Computed values

## bare Mo(110) surface, inhibitor layer of trichloro(propyl)silane (bound by Si(nPr)Cl3 → SiC3H7* + 3 Cl*), 1.54 nm² cell
RPBE//r²SCAN+rVV10 results
remark: r2SCAN+rVV10 missed its lab check on layers' densities and losses; the first product reacted further
differential adsorption reaction energy per molecule, 0 → 0.7 molecules/nm² (negative = exothermic): -3.72 eV
differential adsorption reaction energy per molecule, 0.7 → 1.3 molecules/nm² (negative = exothermic): -3.48 eV
differential adsorption reaction energy per molecule, 1.3 → 2 molecules/nm² (negative = exothermic): -1.69 eV

## pristine W(110), ordered monolayer of the phosphonic acid C8H19O3P (R-PO(OH)2 → RPO3H* + ½ H2, R = octyl)
r²SCAN+rVV10 on rev-vdW-DF2 geometries results
remark: not checked against measurements; a small difference, which magnifies errors
ΔE_rxn per additional molecule for a coverage change from 3.54 to 4.04 nm⁻² (exothermic if negative): -4.0 eV
ΔE_rxn per additional molecule for a coverage change from 4.04 to 4.72 nm⁻² (exothermic if negative): -4.6 eV

## bare Cu(111) surface, inhibitor layer of pyridine (bound by pyridine → C5H4N* + ½ H2), 1.48 nm² cell
r²SCAN+rVV10 results
remark: this method missed its lab check on layers' densities and losses; the full layer is unfavourable at 200 °C and 100 Pa
differential adsorption reaction energy per molecule, 4 → 4.7 molecules/nm² (negative = exothermic): -0.08 eV
differential adsorption reaction energy per molecule, 4.7 → 5.4 molecules/nm² (negative = exothermic): 0.88 eV

## bare Ru(0001) surface, inhibitor layer of hexanethiol (bound by HexSH → C6H13S* + ½ H2), 1.57 nm² cell
optB88-vdW//r²SCAN+rVV10 results
remark: r2SCAN+rVV10 missed its lab check on layers' densities and losses
differential adsorption reaction energy per molecule, 0 → 0.6 molecules/nm² (negative = exothermic): -2.82 eV
differential adsorption reaction energy per molecule, 0.6 → 1.3 molecules/nm² (negative = exothermic): -2.86 eV
differential adsorption reaction energy per molecule, 1.3 → 1.9 molecules/nm² (negative = exothermic): -3.01 eV
differential adsorption reaction energy per molecule, 1.9 → 2.5 molecules/nm² (negative = exothermic): -2.38 eV
differential adsorption reaction energy per molecule, 2.5 → 3.2 molecules/nm² (negative = exothermic): -2.17 eV
differential adsorption reaction energy per molecule, 3.2 → 3.8 molecules/nm² (negative = exothermic): -2.49 eV

## bare m-HfO2(001) surface, ordered monolayer of the amine C12H27N (R-NH2 → RNH2*, R = dodecyl)
BEEF-vdW on rev-vdW-DF2 geometries results
remark: not checked against measurements; a small difference, which magnifies errors; at one density or more, includes a rearrangement of the surface
ΔE_rxn per additional molecule for a coverage change from 2.53 to 3.79 nm⁻² (exothermic if negative): -1.7 eV

## bare Au(111), ordered monolayer of the alkyne C20H38 (R-C≡CH → RCC* + ½ H2, R = octadecyl)
r²SCAN+rVV10 on rev-vdW-DF2 geometries results
remark: not checked against measurements; without the herringbone reconstruction; a small difference, which magnifies errors
ΔE_rxn per additional molecule for a coverage change from 3.92 to 4.58 nm⁻² (exothermic if negative): -1.3 eV
ΔE_rxn per additional molecule for a coverage change from 4.58 to 5.49 nm⁻² (exothermic if negative): -1.2 eV

## amorphous SiO2 with 4.1 OH per 100 Å² of surface, inhibitor layer of aniline (bound by aniline + OH* → C6H6N* + H2O), 1.45 nm² cell
r²SCAN+rVV10 results
remark: this method missed its lab check on layers' densities and losses; one patch of a glass that a learned potential made; the full layer is unfavourable at 200 °C and 100 Pa; the slab has a lower form; this layer may not form
differential adsorption reaction energy per molecule, 2.8 → 3.4 molecules/nm² (negative = exothermic): 0.31 eV
differential adsorption reaction energy per molecule, 3.4 → 4.1 molecules/nm² (negative = exothermic): 0.77 eV

## amorphous Si3N4 with 4.3 NH2 and 4.3 NH per nm², inhibitor layer of benzenethiol (bound by PhSH + NH2* → C6H5S* + NH3), 1.16 nm² cell
HSE06-D3(BJ)//r²SCAN+rVV10 results
remark: r2SCAN+rVV10 missed its lab check on layers' densities and losses; one patch of a glass that a learned potential made; the slab has a lower form; this layer may not form
differential adsorption reaction energy per molecule, 0 → 0.9 molecules/nm² (negative = exothermic): -0.69 eV
differential adsorption reaction energy per molecule, 0.9 → 1.7 molecules/nm² (negative = exothermic): -0.57 eV
differential adsorption reaction energy per molecule, 1.7 → 2.6 molecules/nm² (negative = exothermic): -0.50 eV
differential adsorption reaction energy per molecule, 2.6 → 3.4 molecules/nm² (negative = exothermic): -0.12 eV
differential adsorption reaction energy per molecule, 3.4 → 4.3 molecules/nm² (negative = exothermic): 0.77 eV

## pristine (111) face of Cu2O, ordered monolayer of the carboxylic acid C12H22O2 (R-COOH → RCOO* + H*, R = undec-10-enyl, H* on a surface anion)
r²SCAN+rVV10 on rev-vdW-DF2 geometries results
remark: not checked against measurements; a non-stoichiometric surface may be more stable; a small difference, which magnifies errors; at one density or more, not every molecule is bonded to the surface; at one density or more, protons moved, so the layer isn't quite the equation's product; at one density or more, includes a rearrangement of the surface
ΔE_rxn per additional molecule for a coverage change from 3.23 to 4.84 nm⁻² (exothermic if negative): -1.9 eV

## amorphous Al2O3 with 7.2 OH per nm², inhibitor layer of ethanol (bound by EtOH + OH* → C2H5O* + H2O), 1.11 nm² cell
HSE06-D3(BJ)//r²SCAN+rVV10 results
remark: r2SCAN+rVV10 missed its lab check on layers' densities and losses; one patch of a glass that a learned potential made; the slab has a lower form
differential adsorption reaction energy per molecule, 0 → 0.9 molecules/nm² (negative = exothermic): -0.25 eV
differential adsorption reaction energy per molecule, 0.9 → 1.8 molecules/nm² (negative = exothermic): -0.18 eV
differential adsorption reaction energy per molecule, 1.8 → 2.7 molecules/nm² (negative = exothermic): -0.17 eV
differential adsorption reaction energy per molecule, 2.7 → 3.6 molecules/nm² (negative = exothermic): -0.17 eV
differential adsorption reaction energy per molecule, 3.6 → 4.5 molecules/nm² (negative = exothermic): 0.01 eV
differential adsorption reaction energy per molecule, 4.5 → 5.4 molecules/nm² (negative = exothermic): 0.18 eV

## bare rutile SnO2(110), ordered monolayer of the thiol C12H26S (R-SH → RS* + H*, R = dodecyl, H* on a surface anion)
r²SCAN+rVV10 on rev-vdW-DF2 geometries results
remark: not checked against measurements; sensitive to the slab's thickness; a small difference, which magnifies errors
ΔE_rxn per additional molecule for a coverage change from 2.33 to 3.11 nm⁻² (exothermic if negative): -2.4 eV

## TiO2(101) (anatase, clean surface), ordered monolayer of the sulfonic acid C8H18O3S (R-SO3H → RSO3* + H*, R = octyl, H* on a surface anion)
optB88-vdW on rev-vdW-DF2 geometries results
remark: not checked against measurements; a small difference, which magnifies errors
ΔE_rxn per additional molecule for a coverage change from 2.58 to 3.45 nm⁻² (exothermic if negative): -2.6 eV
ΔE_rxn per additional molecule for a coverage change from 3.45 to 5.17 nm⁻² (exothermic if negative): -1.8 eV

## pristine (100) face of TiN, ordered monolayer of the phosphonic acid C4H11O3P (R-PO(OH)2 → RPO3* + H2, R = butyl)
r²SCAN+rVV10 on rev-vdW-DF2 geometries results
remark: not checked against measurements; a small difference, which magnifies errors
ΔE_rxn per additional molecule for a coverage change from 3.20 to 3.74 nm⁻² (exothermic if negative): -1.0 eV
ΔE_rxn per additional molecule for a coverage change from 3.74 to 4.48 nm⁻² (exothermic if negative): -2.6 eV

## OH/H-terminated Si(100)-(2×1) (one of each per dimer, all OH on the same side of the dimer row), inhibitor layer of aniline (bound by aniline → C6H6N* + H*, opening a bond of the surface), 1.18 nm² cell
r²SCAN+rVV10 results
remark: this method missed its lab check on layers' densities and losses; this layer may not form
differential adsorption reaction energy per molecule, 0 → 0.8 molecules/nm² (negative = exothermic): -0.87 eV
differential adsorption reaction energy per molecule, 0.8 → 1.7 molecules/nm² (negative = exothermic): -1.00 eV
differential adsorption reaction energy per molecule, 1.7 → 2.5 molecules/nm² (negative = exothermic): -0.62 eV
differential adsorption reaction energy per molecule, 2.5 → 3.4 molecules/nm² (negative = exothermic): 0.41 eV

## bare Pt(111) surface, inhibitor layer of butanal (bound by butanal → C4H7O* + ½ H2), 1.67 nm² cell
RPBE//r²SCAN+rVV10 results
remark: r2SCAN+rVV10 missed its lab check on layers' densities and losses
differential adsorption reaction energy per molecule, 0 → 0.6 molecules/nm² (negative = exothermic): -0.04 eV
differential adsorption reaction energy per molecule, 0.6 → 1.2 molecules/nm² (negative = exothermic): -0.12 eV
differential adsorption reaction energy per molecule, 1.2 → 1.8 molecules/nm² (negative = exothermic): -0.06 eV
differential adsorption reaction energy per molecule, 1.8 → 2.4 molecules/nm² (negative = exothermic): 0.18 eV
differential adsorption reaction energy per molecule, 2.4 → 3.6 molecules/nm² (negative = exothermic): -0.08 eV
differential adsorption reaction energy per molecule, 3.6 → 4.2 molecules/nm² (negative = exothermic): -0.49 eV